Simulation summary

Formula, Symmetry, System, Functional, Remark, Result
Ca2Al3Si4, P21, "neutral Al vacancy (7-fold site), 36-atom cell", PBEsol, -, density of states within about 0.4 eV of the Fermi level 0.351 states/eV per atom
Cd2Zn3Se2Te3, Cm, "(010) surface, 8.6 Å film", N12-SX, -, calculated band gap 2.46 eV
D03-ordered Fe₃Al, -, "Cd_Fe (next to 8 Fe), 1 of 24 replaced", PBEsol+DMFT, -, largest lasting moment of a d shell in the paramagnet 2.274 μB; largest instantaneous moment of a d shell 2.581 μB
MgCdZnS3, P63mc, "(10-10) surface, 10.3 Å film", r²SCAN, -, calculated band gap 0.44 eV
PbSnSe₂, -, two-dimensional crystal, r2SCAN+rVV10, -, lattice constant a 3.957 Å; height between the outermost atoms 6.190 Å
KInIBr2, P1, -, PBEsol, -, formation energy -1.20 eV/atom
Mn₂Zn₅ (110) surface, "C2/c, #15", slab thickness = 8.6 Å, r2SCAN+rVV10, not the ground state, density of states within about 0.2 eV of the Fermi level 0.479 states/eV per atom; largest spin moment on one atom 4.112 μB
W₅Mo (110) surface, "C2/m, #12", slab thickness = 6.0 Å, HSE06, -, calculated band gap 0.00 eV
Sc₂AsSe (11-20) surface, "R-3m, #166", slab thickness = 7.6 Å, PBEsol, -, work function 3.66 eV
ZrNiCuAl, P-6m2, "Hf substituting for Zr (8-fold site), 1 in 8", r²SCAN, -, substitution energy 0.05 eV
RhAg₅Au₃, "Imm2, #44", -, r²SCAN, -, formation energy 0.02 eV/atom
NiFe (100) surface, "P4/nmm, #129", slab thickness = 6.1 Å, PBEsol, -, surface energy 2.82 J/m2